Crystal; Space group; Case; Theory; Remark; Defect formation energy [eV]
AuBa2Zn3; No. 69; neutral Au-site vacancy, 36-atom cell, from the pure elements; BEEF-vdW; doubtful: it includes the strain energy of another functional's geometry; 1.70
As4Ba2Cu3Mg; No. 115; neutral As-site vacancy (site 2 of 3), 30-atom cell, from the pure elements; PBEsol; -; 1.06